{"compound": "Th8In", "space_group": "I4/mmm", "method": "r²SCAN", "Th 6d projected DOS at the Fermi level (states/eV per Th atom)": 0.91, "Th 5f projected DOS at the Fermi level (states/eV per Th atom)": 0.40, "In 5s projected DOS at the Fermi level (states/eV per In atom)": 0.11, "In 5p projected DOS at the Fermi level (states/eV per In atom)": 0.37}
{"compound": "triclinic Ag1 Al3 Ga3", "space_group": "P-1", "method": "r²SCAN", "Ag 4d projected DOS at the Fermi level (states/eV per Ag atom)": 0.078, "Ga 4s projected DOS at the Fermi level (states/eV per Ga atom)": 0.13, "Ga 4p projected DOS at the Fermi level (states/eV per Ga atom)": 0.23, "Al 3p projected DOS at the Fermi level (states/eV per Al atom)": 0.23}
{"compound": "Sc2Pd5Zn", "space_group": "Pbam", "method": "r²SCAN", "Sc 3d projected DOS at the Fermi level (states/eV per Sc atom)": 0.15, "Pd 4d projected DOS at the Fermi level (states/eV per Pd atom)": 0.046, "Zn 3d projected DOS at the Fermi level (states/eV per Zn atom)": 0.004}
{"compound": "Y2FeCuC", "space_group": "P4/mmm", "method": "r²SCAN", "Y 4d projected DOS at the Fermi level (states/eV per Y atom)": 0.50, "Fe 3d projected DOS at the Fermi level (states/eV per Fe atom)": 0.39, "Cu 3d projected DOS at the Fermi level (states/eV per Cu atom)": 0.075, "C 2p projected DOS at the Fermi level (states/eV per C atom)": 0.061}